With GGA-PBEsol, we obtain for TaVCN in P63mc a c33 of 612.4 GPa, a c44 of 162.5 GPa, an isotropic Poisson ratio (VRH) of 0.252, an aggregate compressional wave velocity V_P of 7.176 km s⁻¹, a transverse acoustic velocity v_T in polycrystalline form of 4.132 km s⁻¹ and a Debye temperature from elastic wave velocities of 636.2 K.
With GGA-PBEsol, we obtain for CdSb2 in I4122, no. 98 a c33 of 64.39 GPa, a c44 of 23.81 GPa and an isotropic Poisson ratio (VRH) of 0.323.
Calculations on Hf4RuAlC2 in P-6m2, no. 187 with GGA-PBEsol yield a c33 of 305.0 GPa, a c44 of 91.33 GPa, an isotropic Poisson ratio (VRH) of 0.244, an aggregate compressional wave velocity V_P of 5.095 km s⁻¹, a transverse acoustic velocity v_T in polycrystalline form of 2.965 km s⁻¹ and a Debye temperature from elastic wave velocities of 392.7 K.
With GGA-PBEsol, we obtain for NbW2Pt3 in P4/mmm, no. 123 a c33 of 470.4 GPa, a c44 of 190.1 GPa, a polarization-averaged intraband plasma energy of 6.069 eV, an ab-plane unscreened plasma frequency of 6.472 eV, a ⟨ρλ⟩ (orientational average) of 8.339 10⁻¹⁶ Ω m² and a (ρλ)_ab of 7.323 10⁻¹⁶ Ω m².
With r²SCAN, we obtain for SrTa2O6 in P-31m, no. 162 a c33 of 100.1 GPa, a c44 of 39.50 GPa, an isotropic Poisson ratio (VRH) of 0.305, an aggregate compressional wave velocity V_P of 4.923 km s⁻¹, a transverse acoustic velocity v_T in polycrystalline form of 2.610 km s⁻¹ and a Debye temperature from elastic wave velocities of 356.2 K.
With GFN1-xTB (tight binding), we obtain for Cu2ZnBr4 in I-42m, no. 121 a c33 of 29.97 GPa, a c44 of 10.91 GPa, an isotropic Poisson ratio (VRH) of 0.313, an aggregate compressional wave velocity V_P of 2.557 km s⁻¹, a transverse acoustic velocity v_T in polycrystalline form of 1.335 km s⁻¹ and a Debye temperature from elastic wave velocities of 147.7 K.
Calculations on Ca2Y6Ga3Si in I4mm, no. 107 with GGA-PBEsol yield a c33 of 57.16 GPa, a c44 of 30.60 GPa, an isotropic Poisson ratio (VRH) of 0.278, an aggregate compressional wave velocity V_P of 4.077 km s⁻¹, a transverse acoustic velocity v_T in polycrystalline form of 2.260 km s⁻¹ and a Debye temperature from elastic wave velocities of 252.0 K.
Calculations on ScHfO in P4/nmm with HSE yield a c33 of 157.6 GPa, a c44 of 102.2 GPa, an isotropic Poisson ratio (VRH) of 0.262, an aggregate compressional wave velocity V_P of 5.251 km s⁻¹, a transverse acoustic velocity v_T in polycrystalline form of 2.982 km s⁻¹ and a Debye temperature from elastic wave velocities of 400.6 K.